Simulation summary

Formula; Symmetry; System; Method; Remark; Heat of formation [eV/atom]; experiment
monoclinic ZrSnS₄; P2/m; free-standing 2D crystal, 1L nanosheet; optB86b-vdW; doubtful: it includes the strain energy of another functional's geometry; -0.99; -
monoclinic Ga₃Al₃Sb₃BiAs₂; Cm; -; DFT-PBE; -; -0.20; -
litharge (lead(II) oxide); -; free-standing 2D crystal, 1L nanosheet; DFT (r2SCAN); doubtful: it includes the strain energy of another functional's geometry; -1.30; -
Ni3S2; R32; -; DFT-PBEsol; -; -0.47; formation enthalpy -47.5 kcal/mol (298 K, H2-H2S equilibrium)
tetragonal SrCa₂AsBr₃; P4/mmm; -; PET-OMat-S (machine-learned potential); -; -1.87; -
Na2MgSeS; I212121; -; LAK; doubtful: the cell isn't fully relaxed; -1.31; -
rhombohedral ordered YAl₂.₅In₀.₅N₄; R3̄m; -; PW91; -; -1.17; -
NbP2; C2/m; -; PET-MAD-S 1.6 (machine-learned potential); -; -0.76; -